{"compound": "tetragonal CaMn2Ge2", "space_group": "I4/mmm", "system": "neutral Ca vacancy (VCa), in the calcium-rich limit", "method": "r2SCAN", "defect formation energy without geometry optimisation [eV]": 3.29, "change in net magnetic moment [μ_B]": 0.0}